First-principles data

Compound; Symmetry; Method; Result; experiment
double perovskite La2MnTiO6; -; r2SCAN+U; "density 6.19 g/cm³; energy above competing phases -24 meV/atom"; -
Zr2Be17; R-3m; r2SCAN+rVV10; "density 3.13 g/cm³; energy above competing phases -27 meV/atom; cohesive energy 4.36 eV/atom; states at Fermi level 0.16 per eV per atom"; density = 3.1 g/cm³
Sr3MgHfN4; Pnna; r2SCAN+rVV10; "density 5.45 g/cm³; energy above competing phases 62 meV/atom; cohesive energy 4.90 eV/atom"; -
TiGe2O6; P42/mnm; r2SCAN+rVV10; "density 5.52 g/cm³; energy above competing phases 32 meV/atom; cohesive energy 5.69 eV/atom"; -
tetragonal Ni4Cu2Be3Si3; I4/mmm; r2SCAN meta-GGA; "density 6.47 g/cm³; energy above competing phases 40 meV/atom; cohesive energy 4.67 eV/atom; states at Fermi level 0.30 per eV per atom"; -
PaSi4N7; F-43m; r2SCAN meta-GGA; "density 4.88 g/cm³; energy above competing phases 202 meV/atom; cohesive energy 6.09 eV/atom"; -
cubic BiTaO3; Fd-3m; r2SCAN meta-GGA; "density 9.71 g/cm³; energy above competing phases 266 meV/atom; cohesive energy 5.91 eV/atom; states at Fermi level 0.43 per eV per atom"; -
spinel sodium wolframate; -; r2SCAN+U; "density 5.19 g/cm³; energy above competing phases -71 meV/atom"; -